Task: estimate the PBEsol on HSE06 geometries result for Ti on Hf's site next to a vacancy of O in HfO2 (Pca21) (charge +1, spin 1/2, on the O site with 4 Hf at a mean 2.18 Å, about C1 symmetry, nucleus: Hf with 7 O at 2.09 to 2.24 Å, 3.69 Å from the atom with the most spin) (remark: hardly checked against measurements for such a metal; the electron may be partly the host's own; the isotropic part lacks core polarization).
Answer: isotropic ¹⁷⁷Hf hyperfine coupling a 12.6 MHz and axial ¹⁷⁷Hf hyperfine coupling b (A∥ = a + 2b) 0.52 MHz